formula	symmetry	functional	mass density [g/cm^3]	energy above the convex hull of competing phases [meV per atom]	cohesive energy Ec [eV/atom]	electronic DOS g(EF) [per eV per atom]
Ce1 Mn2 Si2	I4/mmm	r²SCAN	5.73	-75	4.56	0.81